When orthorhombic BeLi$_2$Si (Imm2) is calculated with HSE, the calculated bandgap energy is 0.8 eV. We ran HSE on a (10-11) slab of hexagonal Ca$_3$Sn (P6$_3$/mmc) (8.2 Å thick film) and found that its calculated bandgap energy is 0.0 eV.